DFT results

formula & space group & method & result \\
\hline
Ti$_5$NbRh$_6$ & Immm & r2SCAN meta-GGA & mean Bader charge (Ti) 1.43 e; mean Bader charge (Nb) 0.73 e; mean Bader charge (Rh) -1.31 e \\
La$_2$Pd$_6$GeB & R-3m & r2SCAN meta-GGA & interband ε2 (3 eV) 10; interband ε2 (5 eV) 8.5 \\